First-principles data

[HSE06 on r2SCAN+rVV10 geometries] 8-formula-unit SrTiO3 perovskite supercell with 5 Hf substituted for Ti, quasi-random site occupation (one cell), zero-stress geometry (remark: not checked against measurements): excess energy over a mechanical mixture of 0.375 perovskite SrTiO3 and 0.625 perovskite SrHfO3 = 62.6 meV per formula unit